{"compound": "free-standing (010) slab of polar orthorhombic (Pca21) HfO2 with 6 cation layers", "system": "c as the polar axis, uptake of 4 H2O per surface in a 26 Å² cell", "method": "r²SCAN+rVV10", "remark": "not checked against measurements", "bulk-normalized polar displacement at the slab center (component along the bulk polarization) [%]": 106, "size of the in-plane polar shift between the cation and anion sublattices in the middle of the film [Å]": 0.306, "magnitude of the out-of-plane cation off-centering relative to the anions at the slab center [Å]": 0.000}
{"compound": "a free-standing (100) film of 6 cation layers cut from polar orthorhombic (Pca21) ZrO2", "system": "polar axis c, with 4 H2O taken up on each face per 26 Å² cell", "method": "r²SCAN+rVV10", "remark": "not checked against measurements", "bulk-normalized polar displacement at the slab center (component along the bulk polarization) [%]": 99, "size of the in-plane polar shift between the cation and anion sublattices in the middle of the film [Å]": 0.286, "magnitude of the out-of-plane cation off-centering relative to the anions at the slab center [Å]": 0.000}